DFT results

[HSE06 hybrid DFT] tetragonal Al4FeNiRu2 (P4mm, no. 99): computed band gap = 0.00 eV
[MACE-MPA-0 (machine-learned potential)] monoclinic Al4Cu2NbW (C2, no. 5): formation energy = -0.14 eV per atom